First-principles data

Q: What does DFT (r2SCAN) give for Na<sub>2</sub>CaGe<sub>6</sub>O<sub>14</sub> (#5)?
A: The energy above the ground-state hull is 11 meV atom⁻¹, the E<sub>coh</sub> is 4.95 eV atom⁻¹ and the mass per unit volume is 4.42 g cm⁻³.

Q: What does DFT (r2SCAN) give for Ca<sub>3</sub>Mg<sub>7</sub>Cu<sub>2</sub> (#166)?
A: The imaginary part of the interband dielectric function at 3 eV is 4.3 and the imaginary part of the interband dielectric function at 5 eV is 2.6.

Task: estimate the DFT (r2SCAN) result for Sr2Mg4Ge3Si (P-4m2).
Answer: free-carrier plasma energy without interband screening 4.44 eV, minimum Drude plasma frequency over polarization directions 0.70 eV, energy of the lowest plasmon mode 1.68 eV, width of the transparent region above the plasmon frequency 0.00 eV, solar absorptance of an opaque sample 49 % and visible transmittance T<sub>vis</sub> at a film thickness of 10 nm 31 %

Task: estimate the DFT (r2SCAN) result for Ag<sub>2</sub>InBSe<sub>4</sub> (#82).
Answer: selenium 4p occupation number per atom 4.5 and DOS-weighted average of E − E<sub>VBM</sub> over occupied Se 4p states -3.08 eV

Q: What does DFT (r2SCAN) give for Ag6ZnIn (P4/mmm)?
A: The silver 4d occupation number per atom is 9.8, the occupied Ag 4d band center relative to the Fermi level is -5.09 eV, the zinc 3d occupation number per atom is 10, the occupied Zn 3d band center relative to the Fermi level is -7.72 eV, the indium 5s occupation number per atom is 1.4 and the occupied In 5s band center relative to the Fermi level is -6.02 eV.

Task: estimate the DFT (r2SCAN) result for bcc Pt.
Answer: imaginary part of the interband dielectric function at 3 eV 8.4 and imaginary part of the interband dielectric function at 5 eV 4.9

Q: What does hybrid DFT (HSE06) give for Ag2CuF4 (C2/m)?
A: The calculated E<sub>g</sub> is 2.51 eV.

Task: estimate the DFT (r2SCAN) result for MgV<sub>2</sub>O<sub>6</sub> (#15).
Answer: ∂E<sub>g</sub>/∂p -6.5 meV/GPa, calculated volume deformation potential of the band gap a<sub>V</sub> 0.38 eV, calculated dE_g^dir/d ln V 0.11 eV and incompressibility K 59.0 GPa

Task: estimate the DFT (r2SCAN) result for La<sub>2</sub>BiRhO<sub>6</sub> (#14).
Answer: energy spacing of the two uppermost valence bands 0.00 eV

Task: estimate the DFT (r2SCAN) result for Ta<sub>4</sub>CuSi (#97).
Answer: formation enthalpy -0.37 eV atom⁻¹

Q: What does r2SCAN+rVV10 give for VS<sub>2</sub>Cl<sub>2</sub> (#12)?
A: The energy above the ground-state hull is 39 meV atom⁻¹, the E<sub>coh</sub> is 3.83 eV atom⁻¹ and the mass per unit volume is 3.00 g cm⁻³.

Task: estimate the r2SCAN+U result for CuSnTeO6 (C2/c).
Answer: mean net atomic charge of Cu from Bader analysis 1.35 e, mean net atomic charge of Sn from Bader analysis 2.58 e, mean net atomic charge of Te from Bader analysis 3.40 e and mean net atomic charge of O from Bader analysis -1.22 e

Q: What does r2SCAN+rVV10 give for Sr2ZnBiSb (Cmc21)?
A: The formation enthalpy is -0.92 eV atom⁻¹.

Q: What does DFT (r2SCAN) give for La<sub>2</sub>Rh<sub>4</sub>Sn<sub>3</sub>Ge (#115)?
A: The calculated band gap with SOC is 0.00 eV.

Task: estimate the r2SCAN+rVV10 result for Ba<sub>2</sub>Ag<sub>4</sub>GeBi<sub>3</sub> (#115).
Answer: Drude plasma frequency 3.51 eV, root-mean-square Fermi velocity 5.66 ×10⁵ m/s, electrical resistivity times electron MFP 24.4 ×10⁻¹⁶ Ω m², minimum plasma frequency 2.34 eV, ħω_p (max) 3.96 eV and resistivity × MFP along the best axis 19.7 ×10⁻¹⁶ Ω m²

Q: What does r2SCAN+rVV10 give for C<sub>11</sub>H<sub>8</sub>Cl<sub>2</sub>N<sub>2</sub>OZn (#15)?
A: The Pugh ratio (K/G) is 2.25, the longitudinal acoustic velocity is 3.56 km/s, the transverse sound velocity is 1.88 km/s, the Debye-averaged speed of sound is 2.10 km/s, the Debye temp. is 278 K and the minimum lattice thermal conductivity κ<sub>min</sub> is 0.80 W m⁻¹ K⁻¹.